Simulation summary

We ran r2SCAN on phosphorus-site carbon in rhombohedral BP [R3m] (1 in 25) (remark: doubtful) and found that its net spin moment of the cell is 0.486 μB and its largest spin moment on one atom is 0.018 μB.